DFT results

compound  symmetry  theory  result
TiSBr  Pmmn  r2SCAN+rVV10  theoretical density 4.07 g/cc; energy relative to competing phases 20 meV atom⁻¹; electronic DOS g(E_F) 0.33 per eV per atom
KCdAs  P63/mmc, No. 194  HSE06  theoretical smallest direct band-gap energy E_g,dir 0.55 eV; theoretical band gap in the presence of spin-orbit coupling 0.44 eV
Ba17O16  I4/m, No. 87  optB86b-vdW  net spin moment 0.00 μB per atom
(010)-oriented Ga2Se5 surface  Pnnm, No. 58  r2SCAN  ionization energy 5.72 eV